Crystal; Symmetry; Case; Theory; A_iso(¹³C) [MHz]; ¹³C anisotropic hyperfine parameter b (A∥ = a + 2b) [MHz]; Local spin population from Voronoi analysis [electrons]
cubic diamond (carbon); -; substitutional Be adjacent to substitutional S, charge -1, spin 1/2, about Cs symmetry, nucleus: C with 3 C at 1.50 to 1.54 Å and 1 S at 1.78 Å, 1.78 Å from the atom with the most spin; PBEsol on HSE06 geometries; 131; 6.73; 0.070
4H-silicon carbide; P6_3mc, No. 186; Sc substituting for Si, 4H polytype, charge 0, spin 1/2, on the quasi-cubic site of Si, about Cs symmetry, nucleus: C with 3 Si at 1.83 to 1.84 Å and 1 Sc at 2.11 Å, 3.57 Å from the atom with the most spin, mean of 2 alike; PBEsol on HSE06 geometries; 2.32; 5.34; 0.052